Simulation summary

Compound & Symmetry & System & Functional & Remark & Result \\
\hline
tetragonal ZrO2 (zirconium oxide) & No. 137 & Pb dopant on a Zr site (Pb_Zr), Δμi = 0 for all elements, relative to the elemental phases & r2SCAN with HSE06 band edges & not checked against measurements & midgap formation energy 8.65 eV; favored charge state for the Fermi level at the gap center 0.00 e \\
isolated system of one neutral tin atom and one neutral lutetium atom & - & lowest state found, φ defined by V(r) = (Z_1Z_2e²/4πε_0r)φ(r) & scalar-relativistic r2SCAN & not checked against measurements & screening function at an interatomic distance of 2.6 Å -9.99e-05 \\
CC(C)O adsorbed on Ru(10-15) & - & - & r2SCAN+rVV10//rev-vdW-DF2 & the same calculation in rev-vdW-DF2 missed its lab check & formation energy w.r.t. CH4(g) + H2O(g) + H2(g) 4.08 eV \\
amorphous Si3N4, surface groups: 4.3 NH2/nm² + 4.3 NH/nm² & - & reaction Mo(CO)6 → Mo(CO)5* + CO at a full inhibitor layer of benzotriazole (bound by benzotriazole + NH2* → C6H4N3* + NH3; 3.4 per nm²), less one molecule per cell,, surface cell area 1.16 nm², p = 10 Pa & transition-state theory on HSE06-D3(BJ)//r2SCAN+rVV10 & not checked against measurements; its edge-sharing tetrahedra may be unusually reactive; one patch of a glass that a learned potential made; the slab has a lower form; with estimated vibrations & common logarithm of the net per-site reaction rate in s⁻¹ at 150 °C, competition from other reactions ignored -12.5; common logarithm of the net per-site reaction rate in s⁻¹ at 250 °C, competition from other reactions ignored -10.3; common logarithm of the net per-site reaction rate in s⁻¹ at 350 °C, competition from other reactions ignored -8.8 \\
isolated system of one neutral ruthenium atom and one neutral indium atom & - & collision: head-on, energy: CM frame, electronic state: lowest found & scalar-relativistic Hartree-Fock & not checked against measurements & minimum interatomic separation R_min in a collision at 1 eV 2.281 Å; minimum interatomic separation R_min in a collision at 3 eV 2.072 Å; minimum interatomic separation R_min in a collision at 10 eV 1.792 Å; minimum interatomic separation R_min in a collision at 30 eV 1.523 Å; minimum interatomic separation R_min in a collision at 100 eV 1.213 Å; minimum interatomic separation R_min in a collision at 300 eV 0.946 Å \\
4H-SiC & No. 186 & Cd dopant on a Si site (Cd_Si), hexagonal Si site, spin moment 1 μB in charge state -1 and 0 μB in charge state -2 & DD-r2SCAN & from an extrapolated curve; such barriers missed their lab check, and real ones can be far lower & classical hole trapping barrier from configuration-coordinate potential energy curves, defect charge -2 before capture 1.51 eV \\
2H-AlN & - & interstitial N (N_i), charge -1, atom: Al with 5 N at 1.86 to 2.00 Å, 2.0 Å from the defect & r2SCAN ΔSCF & such values missed their lab check, which had only other elements & change in aluminum 2p binding energy from its perfect-crystal value -0.65 eV; Al 2p BE shift due to initial-state effects, relative to the perfect lattice -0.63 eV; screening contribution to the Al 2p binding-energy shift with respect to the pristine crystal -0.02 eV \\
a-SiO2 with an OH site density of 4.1 sites/nm² & - & HfCl4 adsorbed on a full inhibitor layer of butyltrihydroxysilane (bound by Si(nBu)(OH)3 + H* → SiC4H11O2* + H2O; 2.8 per nm²), less one molecule per cell,, slab cell with a surface area of 1.45 nm² & transition-state theory on rev-vdW-DF2//r2SCAN+rVV10 & not checked against measurements; one patch of a glass that a learned potential made; the slab has a lower form; with estimated vibrations & Arrhenius activation energy of molecular desorption at 250 °C 1.43 eV; decadic logarithm of the molecular desorption rate constant in s⁻¹ at 150 °C 1.4; decadic logarithm of the molecular desorption rate constant in s⁻¹ at 250 °C 4.6; decadic logarithm of the molecular desorption rate constant in s⁻¹ at 350 °C 6.8 \\
SiH2OC(CH3)(CHC(CH3)(O)) adsorbed on Cu(111) & - & - & optB88-vdW//rev-vdW-DF2 & the same calculation in rev-vdW-DF2 missed its lab check & formation energy relative to CH4(g), H2O(g), SiH4(g) and H2(g) 3.88 eV \\
non-crystalline Ga2O3 & - & O atom (bonded to 3 Ga; 3.65 Å from the defect) at interstitial H (charge -1; as H on metal; nearest metals Ga at 1.5 Å, Ga at 1.9 Å, Ga at 2.9 Å, Ga at 3.2 Å and Ga at 3.3 Å) & r2SCAN & such values missed their lab check; a learned potential made the glass; usually not the lowest form at this charge & NQCC C_Q for ¹⁷O 4.06 MHz; asymmetry parameter of the nuclear quadrupole interaction 0.59 \\
o-HfO2 & No. 29 & As dopant on a Hf site (As_Hf), dopant-favourable growth limit, (Δμ_As, Δμ_Hf) = (-0.67, -8.02) eV with respect to the elements & r2SCAN with HSE06 band edges & not checked against measurements & formation energy at the VBM for charge state +1 -0.84 eV; formation energy at the VBM for charge state 0 1.91 eV; formation energy at the VBM for charge state -1 3.97 eV; midgap formation energy 0.93 eV \\
tetragonal TiPbO3 & - & Ru dopant on a Ti site (Ru_Ti), dopant-favourable growth limit, (Δμ_Ru, Δμ_Ti) = (0, -6.58) eV with respect to the elements & r2SCAN with HSE06 band edges & the defect may not keep this charge in a larger cell; not checked against measurements & formation energy at the VBM for charge state +4 -0.36 eV \\